Computed values

DFT-HSE06 gives Ta<sub>2</sub>PdSe<sub>6</sub> (space group No. 12) a DOS near E<sub>F</sub> (about ±0.4 eV) of 0.121 states/eV per atom.

r²SCAN-L predicts that a substitutional oxygen impurity at the carbon site (O<sub>C</sub>) in TiTaCN (space group No. 160) (1 of 7 replaced) has a DOS near E<sub>F</sub> (about ±0.4 eV) of 0.383 states/eV per atom.

r²SCAN+rVV10 predicts that ordered CdS<sub>0.25</sub>Te<sub>0.75</sub> (space group No. 25) has a theoretical largest gap near E<sub>F</sub> of 0.881 eV and a theoretical energy gap between occupied and unoccupied states of 0.881 eV.

DFT (LDA) gives a nanosheet of In<sub>2</sub>PbF<sub>4</sub> (space group No. 139) (1 layer thick) a formation energy of -2.0 eV/atom.

DFT-PBEsol predicts that γ-ZrH (space group No. 131) (remark: doubtful) has an average v<sub>F</sub> of 3.166 10⁵ m/s.

DFT-r2SCAN gives the (110) K<sub>5</sub>AuCl<sub>4</sub> surface (space group No. 12) (12.6 Å thick film) an ionisation energy of 5.2 eV.

BEEF-vdW gives V3Rh2Pt3 (space group Pm) (remark: doubtful: it includes the strain energy of another functional's geometry) a formation energy of -0.4 eV/atom.

rVV10 predicts that a nanosheet of Zr<sub>3</sub>S<sub>2</sub>Se<sub>4</sub> (space group No. 12) (1 layer thick) has an ionisation energy of 5.9 eV.

DFT-r2SCAN gives TaRh<sub>4</sub>Al<sub>5</sub> (space group No. 123) a DOS near E<sub>F</sub> (about ±0.4 eV) of 0.304 states/eV per atom.

MACE-MPA-0 (machine-learned potential) gives Bi<sub>8</sub>S<sub>9</sub>O<sub>3</sub> (space group No. 1) a formation energy of -0.5 eV/atom.

DFT-r2SCAN gives the (001) YNiGe<sub>2</sub> surface (space group No. 63) (6.2 Å thick film) a specific surface energy of 1.2 J/m^2.

DFT (LDA) gives In3GaTe3Se (space group Pm) (remark: doubtful: it includes the strain energy of another functional's geometry) a mixing energy relative to In<sub>3</sub>GaSe<sub>4</sub> and In<sub>3</sub>GaTe<sub>4</sub> in the R3m structure of 15.60 meV/atom.